DFT results

[DFT-r2SCAN] Ni₄GaSi (space group Pmn2₁, no. 31): density = 8.36 g/cm³, energy above competing phases = -2 meV/atom, cohesive energy = 4.79 eV/atom, states at Fermi level = 0.32 per eV per atom
[DFT-PBE] Zr₂CH (space group Fd3̄m, no. 227): density = 6.36 g/cm³, energy above competing phases = 57 meV/atom, cohesive energy = 6.32 eV/atom, states at Fermi level = 0.41 per eV per atom